Calculated properties

- SiCl<sub>4</sub> adsorbed on the hydroxylated (0001) surface of α-Al<sub>2</sub>O<sub>3</sub>, with 15.3 bridging OH groups per nm², molecularly adsorbed at 0.73 per nm²: ωB97M-V//r²SCAN+rVV10 (remark: not checked against measurements) electronic adsorption energy ΔE<sub>ads</sub>, exothermic negative -0.49 eV
- acetic acid adsorbed on fluorinated bixbyite Y2O3(111), with 3.1 bridging F per nm², coverage 0.52 per nm², intact: HSE06-D3//r²SCAN+rVV10 (remark: not checked against measurements; at best metastable, as a reacted form is lower in r2SCAN+rVV10) electronic adsorption energy ΔE<sub>ads</sub>, exothermic negative -1.47 eV